PET-OMat-S (machine-learned potential) predicts that Pt2Si3 in P63/mmc has a cell volume per atom of 16.3 Å^3/atom.
r²SCAN gives TiGe2 in I4/mmm (in the WGe2 lattice) an average distance from each atom to its closest neighbor of 2.686 Å and an average distance from the Ti site to its 10 nearest neighbors of 2.714 Å.